Calculated properties

crystal; symmetry; case; method; result
SrLaCu2Sb2 (11-20); P-3m1, trigonal; 4.4 Å film; r2SCAN; "average nearest-neighbor distance 2.701 Å; film thickness measured between the outermost atomic centers 2.548 Å; minimum interatomic distance 2.530 Å"
MnRhTe; -; (110)-cut slab, about 11 Å thick (on the ordered crystal's own axes), with Ni for the outermost Mn; PBEsol; "average nearest-neighbor distance 2.524 Å; distance between the outermost atomic planes 8.716 Å"
HfNi2Te3 (001); C2/m, monoclinic; 14.2 Å film; r2SCAN; "average nearest-neighbor distance 2.513 Å; film thickness measured between the outermost atomic centers 12.49 Å; minimum interatomic distance 2.437 Å"
In5As2Sb3 (010); Cm, monoclinic; 9.0 Å film; r2SCAN; "average nearest-neighbor distance 2.692 Å; film thickness measured between the outermost atomic centers 7.583 Å; minimum interatomic distance 2.621 Å"
rutile VO2 (101); P42/mnm, tetragonal; 9.5 Å film; r2SCAN; "average nearest-neighbor distance 1.771 Å; film thickness measured between the outermost atomic centers 8.672 Å; minimum interatomic distance 1.666 Å"
hexagonal Ni3In (10-10); -; 13.7 Å film; PBEsol; "average nearest-neighbor distance 2.474 Å; film thickness measured between the outermost atomic centers 12.28 Å; minimum interatomic distance 2.342 Å"
B20 PtAl; P213; (001) surface, 9.7 Å film; r2SCAN; "average nearest-neighbor distance 2.538 Å; film thickness measured between the outermost atomic centers 7.997 Å; minimum interatomic distance 2.498 Å"
CePtSi (100); I41md, tetragonal; 6.1 Å film; r2SCAN; "average nearest-neighbor distance 2.576 Å; film thickness measured between the outermost atomic centers 4.391 Å; minimum interatomic distance 2.363 Å"